First-principles data

[LAK] Mg6TiO8 (Fm-3m), +2% uniaxial strain along [001], other dimensions held (remark: doubtful): conduction-band effective mass = 3.23 m0